Simulation summary

Within G0W0 from r2SCAN, the hafnium selenide Hf2Se3 in Cc is found to have a band narrowing at EF from r2SCAN to G0W0 of -1 %, an occupied band width W_occ (G0W0 starting from r²SCAN) of 1.34 eV and a G0W0 quasiparticle weight at the Fermi level (r2SCAN starting point) of 0.689. The (012) surface of strontium niobium oxide SrNb2O6 in P21/c was studied in r2SCAN meta-GGA, where its ionization potential equals 6.07 eV. Within r2SCAN+rVV10, a Cs2PSe5(101) slab in P-1 is found to have an ionization potential of 4.35 eV. the dysprosium silver telluride DyAgTe2 in P-421m was studied in HSEsol (remark: 4f levels left out), where its calculated E_gap equals 1.42 eV. Within r2SCAN meta-GGA, La6CoPb2 intermetallic in Fm-3m is found to have a mean atomic volume of 31.7 Å3/atom. Zr2O(AsO4)2 in C2/m was studied in HSE06 hybrid DFT, where its maximum directional lattice thermal conductivity κ_lat at room temperature (BTE with HSE06 force constants) equals 6.90 W/m·K. Within r2SCAN+rVV10, AgHgSbSe2 in P21/m is found to have a calculated E_gap of 0.28 eV. Within r2SCAN meta-GGA, NdCuAg intermetallic in C2/m is found to have a compression modulus of 77 GPa.